unsupported 3-cation-layer HfO2 (100) slab cleaved from the tetragonal P42/nmc phase, indexed on a 3.6 × 3.6 × 5.2 Å cell, bare; r2SCAN on r2SCAN+rVV10 geometries (remark: not checked against measurements; the film left that phase as it relaxed, and what it became depends on the search); absolute electrostatic potential energy difference between the vacuum regions on either side of the slab: 0.51 eV
unsupported 6-cation-layer ZrO2 (110) slab cleaved from the tetragonal P42/nmc phase, indexed on a 3.6 × 3.6 × 5.2 Å cell, with 1 HCl taken up on each face per 26 Å² cell; r2SCAN+rVV10 (remark: not checked against measurements; it may have no barrier to the lower form; sensitive to the arrangement of H; only metastable); absolute electrostatic potential energy difference between the vacuum regions on either side of the slab: 0.13 eV